Computed values

compound  space group  case  method  remark  result
scheelite-type SrMoO$_{4}$  I4$_{1}$/a, No. 88  cobalt atom occupying a molybdenum lattice site (CoMo), dopant: Co, 12.5%  LDA  -  net magnetic moment of the simulation cell (spin only) 1 μB; highest spin magnetic moment among all atomic sites 0.503 μB
SrHfO$_{3}$  R$\bar{3}$c, No. 167  neutral hafnium vacancy (VHf), 30-atom host supercell  MGGAC  -  net magnetic moment of the simulation cell (spin only) 3.966 μB
In$_{2}$GeSiO$_{7}$  Cm, No. 8  titanium atom occupying an indium lattice site (TiIn), 1-in-6 replacement  r2SCAN  -  net magnetic moment of the simulation cell (spin only) 0.926 μB; highest spin magnetic moment among all atomic sites 0.646 μB
zinc-blende MgTe  -  bromine atom occupying a tellurium lattice site (BrTe), 1-in-27 replacement  PBEsol+D3(BJ)  doubtful  net magnetic moment of the simulation cell (spin only) 0.399 μB; highest spin magnetic moment among all atomic sites 0.009 μB
In$_{3}$AlAs$_{4}$  R3m, No. 160  neutral arsenic interstitial ($\mathrm{As_{i}}$), 48-atom host supercell  TM  doubtful  net magnetic moment of the simulation cell (spin only) 0.334 μB; highest spin magnetic moment among all atomic sites 0.050 μB
SeO2  Pmc21  P substituting for Se (site 2 of 2), 1 in 8  r²SCAN+D3(BJ)  -  net magnetic moment of the simulation cell (spin only) 1 μB; highest spin magnetic moment among all atomic sites 0.138 μB
ZnN$_{6}$  C2, No. 5  carbon atom occupying a nitrogen lattice site (CN) (site 6 of 8), dopant: C, 2.08%  PBEsol+D3  -  net magnetic moment of the simulation cell (spin only) 1 μB; highest spin magnetic moment among all atomic sites 0.240 μB
InGa6P7  R3m  neutral In-on-P antisite (site 4 of 7), 42-atom cell  r2SCAN  doubtful: the moment doesn't fit the electron count, so bands are partly filled on this k-mesh  net magnetic moment of the simulation cell (spin only) 1.556 μB; highest spin magnetic moment among all atomic sites 0.178 μB
GaAl$_{2}$N$_{3}$  P31m, No. 157  neutral aluminum vacancy (VAl) (site 2 of 2), 36-atom host supercell  vdW-DF-cx  -  net magnetic moment of the simulation cell (spin only) 3 μB; highest spin magnetic moment among all atomic sites 0.636 μB
tetragonal zircon BiVO$_{4}$  I4$_{1}$/amd, No. 141  erbium atom occupying a bismuth lattice site ($\mathrm{Er_{Bi}}$), 1-in-6 replacement  optB86b-vdW+U  -  net magnetic moment of the simulation cell (spin only) 3.001 μB; highest spin magnetic moment among all atomic sites 2.959 μB
MgGeO$_{3}$ ilmenite  -  phosphorus atom occupying an oxygen lattice site (PO), 1-in-24 replacement  r2SCAN  -  net magnetic moment of the simulation cell (spin only) 1 μB; highest spin magnetic moment among all atomic sites 0.419 μB
ScAlTa$_{2}$O$_{8}$  P2/m, No. 10  zinc atom occupying an aluminum lattice site (ZnAl), 1-in-4 replacement  r²SCAN+D3(BJ)-ATM  doubtful  net magnetic moment of the simulation cell (spin only) 0.319 μB; highest spin magnetic moment among all atomic sites 0.019 μB